{"compound": "Cu3TaSe2S2", "space_group": "Cmm2", "system": "(100) surface", "method": "r2SCAN", "surface energy [J/m2]": 0.61}
{"compound": "Cd₂SiP₄O₁₄", "space_group": "C2/c, no. 15", "method": "r2SCAN", "formation energy [eV/atom]": -2.31}
{"compound": "Ge₂BAs", "space_group": "I4̄2d, no. 122", "method": "HSE06", "calculated least direct gap [eV]": 0.75, "calculated band gap with spin-orbit coupling [eV]": 0.57}
{"compound": "bismuth scandium sulfide BiSc₃S₆", "space_group": "P2₁/m, no. 11", "system": "start: r²SCAN", "method": "GW (G0W0 from r2SCAN)", "calculated band gap [eV]": 2.73}
{"compound": "Zr8C4O3", "space_group": "R-3m", "system": "(01-15) surface", "method": "r2SCAN", "surface energy [J/m2]": 1.87}
{"compound": "zirconium titanium nitride Zr₂Ti₂N₃", "space_group": "C2/m, no. 12", "system": "(311̄) facet", "method": "learned potential, on a structure that it relaxed and DFT didn't", "adsorption energy of H by a learned potential, on a structure that it relaxed and DFT didn't [eV]": -0.90, "adsorption energy of O by a learned potential, on a structure that it relaxed and DFT didn't [eV]": -2.55, "adsorption energy of H less that of O by a learned potential, on a structure that it relaxed and DFT didn't [eV]": 1.64}
{"compound": "MgGeO₃ ilmenite", "method": "r2SCAN", "electronic permittivity by r2SCAN": 3.39}
{"compound": "uranium iridium germanide UIr₂Ge₂", "space_group": "P4/nmm, no. 129", "method": "r2SCAN", "largest atomic moment [μB]": 2.34, "magnetisation [T]": 0.00, "size of the spin polarisation at Fermi level [%]": 0.00, "lead of parallel spins over the best other order [meV per magnetic atom]": -125}
{"compound": "lanthanum yttrium telluride La₄YTe₇", "space_group": "Cm, no. 8", "system": "(001) facet", "method": "r2SCAN", "adsorption energy of whole H2O in r2SCAN [eV]": -1.04}
{"compound": "Heusler AlNbCo₂", "space_group": "Fm3̄m, no. 225", "method": "r2SCAN", "mean surface energy of the equilibrium shape [J/m²]": 2.739, "flatness of the equilibrium shape": 1, "elongation of the equilibrium shape": 1, "sphericity of the equilibrium shape": 0.94, "formation energy of a 5 nm particle [eV per atom]": -0.174}
{"compound": "scandium vanadium oxide Sc₂V₃O₈", "space_group": "C2/m, no. 12", "method": "HSE06", "calculated band gap [eV]": 1.92}
{"compound": "zirconium tantalum carbide ZrTaC₂", "space_group": "R3̄m, no. 166", "system": "(101̄4) facet", "method": "PET-MAD, on structures that it relaxed and DFT didn't", "remark": "on (10−14), O next to Zr, H to C and Zr", "barrier to splitting adsorbed H2O by a learned potential, which relaxed the structures [eV]": 0.37, "transition-state energy for splitting H2O by a learned potential, which relaxed the structures [eV]": -0.39}